Calculated properties

## amorphous InGaZnO4 of low density (4.75 g/cm³), Ga atom (bonded to 4 O; 3.81 Å from the defect) at interstitial H (charge -1; as a hydroxyl; nearest metals Ga at 2.3 Å, In at 2.6 Å, Zn at 3.0 Å, Ga at 3.1 Å and In at 3.1 Å)
LAK on r²SCAN geometries results
remark: such values missed their lab check; a learned potential made the glass; metals trap two of the electrons, and in HSE06 such forms are almost never as stable as charge +1
C_Q(⁷¹Ga): 15.0 MHz

## amorphous form of Ga₂O₃, Ga atom (neighbours O at 1.85, 1.89, 1.95 and 2.02 Å; H at 1.64 Å; nearest metal Ga at 3.17 Å; 1.64 Å from the defect) at interstitial H (charge -1; as H on metal; nearest metals Ga at 1.6 Å, Ga at 1.7 Å, Ga at 2.5 Å, Ga at 2.6 Å and Ga at 3.2 Å)
HSE06 on r²SCAN geometries results
remark: such values missed their lab check; a learned potential made the glass; usually not the lowest form at this charge
C_Q(⁷¹Ga): -21.5 MHz
EFG asymmetry parameter η: 0.62